Computed values

* CoSi2 (Fm-3m), cleavage through a sheet of Ni on Co sites in the (111) plane, fluorite-type structure, 2.05 Ni per nm² or 1 per 4 primitive cells of the plane, neutral cell, cut between atomic planes 1.53 Å apart, with Si outermost on both sides: r²SCAN+rVV10 on r²SCAN geometries (remark: not checked against measurements) change in the rigid work of separation per Ni atom (from the pure crystal's) -0.22 eV, peak traction (in rigid separation, estimated at r2SCAN's peak opening) 31.3 GPa, relative change in the peak traction (from the pure crystal's, estimated at r2SCAN's peak opening) -1.6 %